Computed values

At the DFT (r2SCAN) level, an O atom (bonded to 1 Ga and 2 Zn; 3.96 Å from the defect) at an O vacancy holding one H (charge +1; as H on metal; the missing O was bonded to 2 Ga and 1 Zn; nearest metals Zn at 2.0 Å, Ga at 2.5 Å, Ga at 3.3 Å, In at 3.6 Å and In at 3.7 Å) in low-density a-InGaZnO<sub>4</sub> (ρ = 4.75 g/cm³) (remark: such values missed their lab check; a learned potential made the glass; includes a lasting rearrangement of the glass) shows a C_Q(¹⁷O) of 4.92 MHz and an EFG tensor asymmetry of 0.83.